{"compound": "CHCCCHCHC* → CCHCHC* + CHC* on Rh(211) precovered with 5.6 O atoms/nm²", "system": "periodic surface cell of 1.07 square nanometres", "method": "RPBE//rev-vdW-DF2", "remark": "the layer rearranges into a higher form than its reference, and a lower one may exist; the search may have missed a lower arrangement of the layer", "transition-state energy relative to the adsorbed reactant [eV]": 1.04, "reverse Ea relative to isolated adsorbed products [eV]": 1.58, "change in apparent activation energy relative to the clean surface, both measured from the gas phase [eV]": 1.02}